Sc2HfN [Immm]
functional: PET-OMAD-S (machine-learned potential)
isotropic shear modulus μ (Hill approximation): 44.58 GPa
VRH Young's modulus: 116.2 GPa
isotropic Poisson ratio (VRH): 0.304
aggregate compressional wave velocity VP: 4.845 km s⁻¹
transverse wave speed cT in a polycrystalline solid: 2.572 km s⁻¹
θD from the mean sound velocity: 330.3 K

CaNb₂Pt₂ [I4/mmm, tetragonal]
functional: PET-OMat-S (machine-learned potential)
remark: without LO-TO splitting
highest phonon wavenumber at q = 0 (without LO–TO splitting): 199 cm-1

V₄ZnSnC₂ [P6̄m2, hexagonal]
functional: PET-MAD-S 1.6 (machine-learned potential)
single-crystal elastic constant C44: 96.34 GPa
isotropic Poisson ratio (VRH): 0.250
aggregate compressional wave velocity VP: 6.163 km s⁻¹
transverse wave speed cT in a polycrystalline solid: 3.558 km s⁻¹
θD from the mean sound velocity: 505.5 K

Ca₄SnPbTe₆ [C2/m, monoclinic]
functional: DFT (r2SCAN)
heat of formation: -1.39 eV/atom

fcc Ca [Fm3̄m, cubic]
functional: TPSS
electronic DOS in a window of about ±0.2 eV centered on the Fermi energy: 1.280 states/eV per atom
average Fermi velocity: 4.280 10⁵ m/s

LiSc₂In [Cmcm, orthorhombic]
functional: hybrid DFT (HSE06)
computed band gap: 0.00 eV

LuBiO₂S [P3m1, trigonal]
functional: DFT (PBEsol)
heat of formation: -2.10 eV/atom

BaCaZn [P4/mmm, tetragonal]
functional: DFT (PBEsol)
in-plane ρλ product: 15.11 10⁻¹⁶ Ω m²
out-of-plane (c-axis) ρλ product: 23.48 10⁻¹⁶ Ω m²
isotropic Poisson ratio (VRH): 0.228
aggregate compressional wave velocity VP: 3.142 km s⁻¹
transverse wave speed cT in a polycrystalline solid: 1.865 km s⁻¹
θD from the mean sound velocity: 189.1 K